tetragonal Ta4FeCo (No. 97) was studied in MACE-MPA-0 (machine-learned potential), where its cell volume per atom equals 15.6 Å³ per atom. Within SevenNet-0 (machine-learned potential), monoclinic CrMnAsP (No. 4) (periodic 2/2 multilayer) is found to have a Voigt–Reuss–Hill shear modulus of 58.43 GPa, a Hill-averaged Young's modulus of 152.9 GPa, a VRH Poisson's ratio of 0.309, a longitudinal wave speed cL in a polycrystal of 5.622 km/s, a S-wave velocity of the polycrystalline material of 2.957 km/s and a Debye temperature derived from elastic moduli of 416.3 K. Within HSE06+D3, an ultrathin sheet of BSe (bilayer, 0° twist, Se atop B) is found to have a cell length a of 3.219 Å, a ⟨dNN⟩ of 1.894 Å, a z_max − z_min of the atomic positions of 10.92 Å and a centre-to-centre interlayer spacing of 7.355 Å. Within DFT (PBEsol), hexagonal Cr3Sn (No. 194) is found to have a formation enthalpy of 0.23 eV per atom. Zr8Rh2CuAg (Pmma) (2 + 2 superlattice) was studied in DFT (r2SCAN), where its average nearest-neighbor distance around Ag (CN = 8) equals 2.908 Å. Within BLYP, scheelite-type SrMoO4 (I41/a) is found to have an effective mass of electrons of 2.40 m_e. tetragonal VCuAl (No. 129) was studied in DFT (PBEsol), where its formation enthalpy equals -0.20 eV per atom. cubic LiCu4In (No. 216) was studied in DFT (r2SCAN), where its cell length a equals 6.936 Å, its density equals 7.485 g/cm^3, its ⟨dNN⟩ equals 2.589 Å and its average nearest-neighbor distance around Cu (CN = 6) equals 2.452 Å.